DFT results

Formula	Space group	Method	Volume [Å³/atom]
trigonal Ni2AgSn2	#156	r²SCAN	16.9